Task: estimate the r²SCAN result for tetragonal MnCo3 (space group No. 123).
Answer: bulk modulus 183 GPa